Calculated properties

crystal  space group  functional  remark  result  experimental value
RhSr2SbO6  P21/c, No. 14  r2SCAN+rVV10  -  E_form -2.21 eV/atom  -
YFeO2  R-3m  DFT-r2SCAN  -  mean atomic volume 15.6 A^3/atom  -
Cu4BaO3  I-4, No. 82  DFT-r2SCAN  -  density 5.62 g/cc; formation energy with respect to competing phases 69 meV/atom; cohesive energy of the solid 4.32 eV/atom  -
LaGaGe  P3m1  the RPA on formation and cohesion (on PBEsol's orbitals)  -  formation energy in the random phase approximation -0.81 eV/atom  -
MnF4 (manganese tetrafluoride)  Cmce, No. 64  r2SCAN+rVV10  -  E_form -2.56 eV/atom  MnF4 (phase not stated): formation enthalpy -2.297 eV/atom (298 K)
HgTl2Cl4  P4/mmm, No. 123  DD-RSH-CAM with spin-orbit coupling  -  theoretical lowest direct band-to-band transition energy minus band gap in DD-RSH-CAM 0.00 eV  -
Fe2NiPd4Au  P4/mmm  DFT-r2SCAN  the magnetic order is undecided  magnetic moment per atom 1.13 Bohr magnetons per atom  -
CoK2SiO4  I-4, No. 82  DFT-r2SCAN  -  theoretical electronic band gap 2.16 eV  -
BiAsI5Cl  P-1, No. 2  r2SCAN+D4  -  theoretical electronic band gap 2.44 eV  -
CoMnP2  Pmc21, No. 26  DFT-r2SCAN  -  density 6.25 g/cc; formation energy with respect to competing phases 55 meV/atom; cohesive energy of the solid 4.21 eV/atom; N(E_F) 0.41 per eV per atom  -
elpasolite cesium sodium yttrium fluoride  -  PBE0  -  theoretical electronic band gap 9.89 eV  -
monoclinic NiDyO3  -  r2SCAN+U  -  E_form -2.54 eV/atom  -